Simulation summary

crystal  symmetry  system  method  remark  result
Mg3Y3Au2Al  P31m  -  r2SCAN  doubtful: the k-mesh, or the interpolation on it, may be too coarse  a 7.788 Å; unit-cell edge length c 3.933 Å
Ca2CuO3  Immm  Mg substituting for Ca, 1 in 10  r2SCAN  -  a 3.218 Å; lattice parameter b 3.772 Å; unit-cell edge length c 12.02 Å; ⟨d⟩ from the doped site to its 7 NNs 2.348 Å; ΔV_atom/V_atom -1.927 %